Calculated properties

r2SCAN meta-GGA run on Sr2Cd2SiGe (P4mm, #99) (remark: doubtful) finished: resistivity ρ at 300 K = 70 μΩ cm
r2SCAN meta-GGA run on VPd (P4/mmm, #123) finished: resistivity ρ at 300 K = 18 μΩ cm
DFT (PBEsol) run on BaScSe2 (R-3m, #166) finished: resistivity ρ at 300 K = 24 μΩ cm
DFT (PBEsol) run on BaAu2Al3 (P6/mmm, #191) finished: resistivity ρ at 300 K = 16 μΩ cm
r2SCAN meta-GGA run on TaAu (P4/mmm, #123), superlattice with a 3 + 3 repeat finished: resistivity ρ at 300 K = 27 μΩ cm
DFT (PBEsol) run on Au (Fm-3m, #225) finished: resistivity ρ at 300 K = 2 μΩ cm [measured: resistivity 2.35 μΩ cm (bulk)]
DFT (PBEsol) run on V5Pd (Cmmm) finished: resistivity ρ at 300 K = 25 μΩ cm
DFT (PBEsol) run on HfNb2TiC4 (P2/m, #10) finished: resistivity ρ at 300 K = 20 μΩ cm
r2SCAN meta-GGA run on In3P2As (P-3m1, #164), [0001] axis strained by +1%, remaining dimensions unchanged finished: resistivity ρ at 300 K = 53 μΩ cm
r2SCAN meta-GGA run on Nb4VMo (P-3m1) finished: resistivity ρ at 300 K = 28 μΩ cm
r2SCAN meta-GGA run on Zr2PdIn (P4/mmm) finished: resistivity ρ at 300 K = 29 μΩ cm
r2SCAN meta-GGA run on TiZnAl2 (I4/mmm) finished: resistivity ρ at 300 K = 19 μΩ cm
r2SCAN meta-GGA run on TiNb2TaC4 (Pmm2, #25) finished: resistivity ρ at 300 K = 24 μΩ cm
DFT (PBEsol) run on Cu2Sb (P4/nmm) finished: resistivity ρ at 300 K = 9 μΩ cm
DFT (PBEsol) run on Zr5Cd (P4/mmm, #123) finished: resistivity ρ at 300 K = 59 μΩ cm
DFT (PBEsol) run on MoGe (Cmcm), on the lattice of MoSi finished: resistivity ρ at 300 K = 20 μΩ cm